At the optB88-vdW//rev-vdW-DF2 level, CHCHCHC* dissociation into CHCHC* and CH* on Ru(10-11) (remark: the same calculation in rev-vdW-DF2 missed its lab check) shows a reaction barrier measured from the adsorbed reactant of 0.79 eV.
According to RPBE//rev-vdW-DF2, (CH3)2NNH2* → N(CH3)2* + NH2* on Ir(111) precovered with 9.7 F atoms/nm² (1.03 nm² surface supercell) (remark: the barrier may be too low, as DFT didn't follow the whole path) has a reaction barrier measured from the adsorbed reactant of 0.90 eV, an activation energy of the reverse reaction from the separately adsorbed products of 1.08 eV and a transition-state energy relative to that on the clean surface, both referenced to the gas phase of -1.03 eV.
According to RPBE//rev-vdW-DF2, the reaction Me-amd* → CH3NC(CH3)NCH2* + H* on Rh(111) (Me-amd: N,N'-dimethylacetamidinate) has a reaction barrier measured from the adsorbed reactant of 0.72 eV.
At the r2SCAN+rVV10//rev-vdW-DF2 level, the reaction Mo(C6H6)2* → Mo(cyclo[CCHCHCHCHCH])(C6H6)* + H* on Mo(110) precovered with 11.4 O per nm² (1.75 nm² cell) (remark: the same calculation in rev-vdW-DF2 missed its lab check on clean surfaces' barriers; includes a transfer of charge that depends on the cell, and is probably overstated; the layer has a lower arrangement that the search missed; the barrier may be too high, as the path starts above the reactants' lowest state; the layer rearranges into a higher form than its reference, and a lower one may exist) shows a reaction barrier measured from the adsorbed reactant of 1.24 eV.
According to rev-vdW-DF2, W(CH3)3(CH)* dissociation into W(CH3)3* and CH* on W(110) (remark: this method missed its lab check) has a reaction barrier measured from the adsorbed reactant of 0.54 eV.
According to rev-vdW-DF2, the reaction MoO2(NH)Cl* → MoO2NCl* + H* on Mo/N-terminated β-Mo2N(001) (remark: this method missed its lab check; the program warned about an electronic state) has a reaction barrier measured from the adsorbed reactant of 1.38 eV.
According to rev-vdW-DF2, breakdown of Al(C2H5)Cl already adsorbed on Al/Ir-terminated IrAl(110) into AlCl* and C2H5* (remark: this method missed its lab check) has a reaction barrier measured from the adsorbed reactant of 0.60 eV.
According to RPBE//rev-vdW-DF2, CH3CH(ads) → CH3(ads) + CH(ads) on C54-phase TiSi2(111) with Si termination has a reaction barrier measured from the adsorbed reactant of 1.78 eV.
According to RPBE//rev-vdW-DF2, CH3C(CH2)(CH3)NH2(a) → CH3C(CH)(CH3)NH2(a) + H(a) on the Ni(111) facet has a reaction barrier measured from the adsorbed reactant of 0.50 eV.
At the rev-vdW-DF2 level, breakdown of Co(PF2)(PF3) already adsorbed on Al/Co-terminated CoAl(110) into Co(PF3)* and PF2* (remark: this method missed its lab check; an earlier saddle may be higher) shows a reaction barrier measured from the adsorbed reactant of 0.73 eV.
According to RPBE//rev-vdW-DF2, the reaction Al(N(CH3)2)(acac)* → Al(acac)* + N(CH3)2* on Al-terminated RuAl(100) (acac: acetylacetonate) has a reaction barrier measured from the adsorbed reactant of 1.32 eV.
According to optB88-vdW//rev-vdW-DF2, the reaction Al(N(CH3)2)(C2H5)* → Al(N(CH3)2)* + C2H5* on Al/Sc-terminated Al3Sc(111) (remark: the same calculation in rev-vdW-DF2 missed its lab check) has a reaction barrier measured from the adsorbed reactant of 1.35 eV.